Cs4ZnCdSb2H2 (No. 6)
functional: AM05
enthalpy of mixing ΔH_mix from the P21/m end members Cs2CdSbH and Cs2ZnSbH: 3.689 meV per atom